Simulation summary

With HSE06, we obtain for the Zn interstitial in silicon (charge +1, spin 1/2, about Td symmetry, nucleus: Si with 4 Si at 2.35 to 2.36 Å, 9.73 Å from the atom with the most spin, mean of 12 alike) (remark: probably depends on the cell's size; the isotropic part lacks core polarization) a principal ²⁹Si hyperfine value (smallest in size) of -2.47 MHz, a principal ²⁹Si hyperfine value (middle in size) of -2.59 MHz and a principal ²⁹Si hyperfine value (largest in size) of -3.38 MHz.